Mo2WRu4Co (C2/m), on the lattice of Nb2WRu4Co by PBEsol => magnetic moment per atom 0.0 μB/atom
Ni$_{8}$N (nickel nitride) (No. 225) by PBEsol => E$_{f}$ 0.0 eV/atom